We ran WC on the neutral B$_\text{P}$ defect in tetragonal LaCo$_2$BP (I4mm, #107) (pure-element reservoirs, 25-atom supercell) (remark: doubtful: it includes the strain energy of another functional's geometry) and found that its E$_f$ is 1.64 eV.